Calculated properties

compound  symmetry  system  theory  theoretical smallest direct gap [eV]  measured
Zr₃TiO₈  Cmmm, No. 65  (0 1 0) facet, t_film = 10.2 Å  r²SCAN  2.188  -
InAl₃P₃As  Cm, No. 8  -  N12-SX  2.603  -
AgCl  P4₂/mnm, No. 136  -  PBEsol  1.058  AgCl (Fm-3m): smallest direct gap 5.15 eV (single crystal, direct transition at zone centre)
Ga2PBi  I-42d  (110) surface, 4.2 Å film  HISS  2.316  -
CsCu2Cl2I  P21/m  (100) surface, 7.1 Å film  HSE06  3.490  -
In₄PSb₃  R3m, No. 160  (112̄0) facet, t_film = 9.0 Å  r2SCAN+D3(BJ)  1.116  -
TaNbO₅  P2₁/m, No. 11  -  vdW-DF-cx  2.856  -
HfSeHBr  R3m, No. 160  -  r2SCAN+D3(BJ)  2.537  -
Ge₄SSe₂Te  Pm, No. 6  -  GW (G₀W₀@r2SCAN)  1.220  -
GaAlS₂Se  Cm, No. 8  -  HSE06  3.074  -
Cs₂PoCl₂Br₄  I4/mmm, No. 139  (1 0 1) facet, t_film = 12.5 Å  HISS+SOC  2.998  -
CdZn2S2Se  P63mc  -  HSEsol  2.276  -